At the CAM-B3LYP level, a Cu atom occupying a Mo lattice site in scheelite-type SrMoO4 (substituted fraction x = 1/4) (remark: doubtful) shows a computed widest gap near the Fermi level of 5.624 eV.
At the r2SCAN+rVV10 level, Ba2ZnSi2O7 (C2/c, monoclinic) shows a formation energy of -3.05 eV/atom.
According to r2SCAN, BaSiF6 (Fm-3m, cubic) has a formation energy of -3.76 eV/atom. In the lab, BaSiF6 (R-3m) shows a formation enthalpy of -2894 kJ/mol (298 K).
At the HSE06 level, the (100) surface of AuAg4In (Cmmm) (8.2 Å film) shows a work function of 4.29 eV.
According to HSE06, the fluorite-type BaF2 (110) surface (film 10.9 angstroms in thickness) has an electron affinity of 0.53 eV.
According to r2SCAN, the V4InC2As (11-20) surface (P-6m2, hexagonal) (film 4.5 angstroms in thickness) has a mean distance to the nearest neighbour of 2.122 Å, a distance between the film's outermost nuclei of 3.998 Å and a shortest distance between two atoms of 1.929 Å.
At the r2SCAN+D3(BJ) level, the SrO3 (100) surface (Aea2, orthorhombic) (film 8.8 angstroms in thickness) shows a surface energy of 0.66 J/m2.
According to WC, Zr2TiGe2 (P4/mbm) has a density of states within about 0.4 eV of the Fermi level of 0.854 states/eV per atom.
At the PBEsol+DMFT level, a (10-10)-oriented slab of CrPdP (thickness ≈ 11 Å, W substituted for the outermost Cr) shows a largest lasting moment of a d shell in the paramagnet of 3.317 μB and a largest instantaneous moment of a d shell of 3.581 μB.
According to GAM, AgCrSnSe4 (Imma) has a volume of 26.3 Å³/atom.
At the HSE06 level, the Sn3TeSe3 (100) surface (P2_1/m, monoclinic) (film 8.8 angstroms in thickness) shows a computed band gap of 0.00 eV.
According to SevenNet-l3i5 (machine-learned potential), Pt2Ni5 (I4/mmm, tetragonal) has an elastic constant C11 of 371.7 GPa, an elastic constant C12 of 160.2 GPa, an elastic constant C13 of 230.2 GPa, an elastic constant C33 of 263.1 GPa and an elastic constant C44 of -1.13 GPa.